According to r2SCAN + a wind-force scattering model, the jump of one host Si atom into a neighboring Si vacancy in W5Si3 [I4/mcm] (3.79 Å jump with fractional vector 0.33, -0.17, -0.25, from the 4a Si site to the 8h Si site) (remark: this method missed its lab check; its sign is often wrong in transition metals) has an electron-wind coefficient K = Z*$_{wind}$ ρ for current along the jump (negative for a push along the electron flow) of 94 μΩ cm.
At the PBEsol + a wind-force scattering model level, the jump of one host Au atom into a neighboring Au vacancy in Au [Fm-3m] (2.92 Å jump with fractional vector 0, 0.5, 0.5) (remark: the same calculation in r2SCAN missed its lab check) shows an electron-wind coefficient K = Z*$_{wind}$ ρ for current along the jump (negative for a push along the electron flow) of -67 μΩ cm.